Calculated properties

Q: What does PET-OMAD-S (machine-learned potential) give for Ga_Pt in Mo-Pt-Al compound Mo6PtAl (No. 200) (sublattice concentration 1/4)?
A: The ΔE_sub is 0.24 eV.

Task: estimate the PET-OMat-S+D3(BJ) (machine-learned potential) result for Mo_W (site 4 of 4) in ordered WS1.25Te0.75 (No. 156) (sublattice concentration 1/12).
Answer: ΔE_sub -0.20 eV

Q: What does PET-OMat-S (machine-learned potential) give for Ga_Sn in tin germanide SnGe5 (No. 156) (sublattice concentration 1/4)?
A: The ΔE_sub is -0.15 eV.

Q: What does r2SCAN meta-GGA give for F substituting for O in ZnO (P42/mnm) (1 in 16) (remark: doubtful: it includes the strain energy of another functional's geometry)?
A: The ΔE_sub is 0.19 eV.

Q: What does r2SCAN meta-GGA give for Pt_Ru in Mg-Ru-Sn compound MgRuSn4 (No. 140) (sublattice concentration 1/4) (remark: doubtful: it includes the strain energy of another functional's geometry)?
A: The ΔE_sub is 0.44 eV.

Q: What does r2SCAN meta-GGA give for In substituting for Si in Ge5Si (P3m1) (1 in 4) (remark: doubtful: it includes the strain energy of another functional's geometry)?
A: The ΔE_sub is 0.63 eV.

Q: What does SevenNet-l3i5 (machine-learned potential) give for Ga substituting for Si (site 1 of 4) in TiPt3Si4 (Pm) (1 in 16)?
A: The ΔE_sub is -0.11 eV.

Task: estimate the DFT (PBE) result for Hf-site vanadium (next to 4 N and 2 O) in Hf5N5O2 (No. 12) (sublattice concentration 1/15) (remark: doubtful).
Answer: ΔE_sub 2.06 eV

Q: What does DFT (PBEsol) give for Sb_Mg in magnesium silicide Mg2Si (No. 225) (sublattice concentration 1/32) (remark: doubtful)?
A: The ΔE_sub is 1.38 eV.

Task: estimate the DFT (PBE) result for Sn_In in ordered ScIn0.5Al0.5O3 (No. 146) (sublattice concentration 1/4).
Answer: ΔE_sub 1.49 eV

Q: What does SCAN give for Au_Pt in Pt-In compound PtIn2 (No. 225) (sublattice concentration 1/8) (remark: doubtful: it includes the strain energy of another functional's geometry)?
A: The ΔE_sub is 0.68 eV.

Task: estimate the AM05 result for Sb_Ge in Co3GePdSi3 (No. 146) (sublattice concentration 1/4) (remark: doubtful: it includes the strain energy of another functional's geometry).
Answer: ΔE_sub 1.52 eV

Task: estimate the MACE-MPA-0 (machine-learned potential) result for Y substituting for Ba in BaSi2 (P6/mmm) (1 in 12).
Answer: ΔE_sub 0.09 eV

Task: estimate the PET-OMat-S (machine-learned potential) result for Al_Si (next to 5 Si, 1 Ta and 4 W) in tantalum tungsten silicide TaW3Si8 (No. 65) (sublattice concentration 1/24).
Answer: ΔE_sub 0.25 eV

Task: estimate the DFT (PBE) result for Sn-site vanadium in PtS2Se2Sn (No. 156) (sublattice concentration 1/4) (remark: doubtful: it includes the strain energy of another functional's geometry).
Answer: ΔE_sub -1.13 eV

Q: What does DFT-LDA give for Ag substituting for Zn in Cd3ZnS3Se (Pm) (1 in 4) (remark: doubtful: it includes the strain energy of another functional's geometry)?
A: The ΔE_sub is 2.24 eV.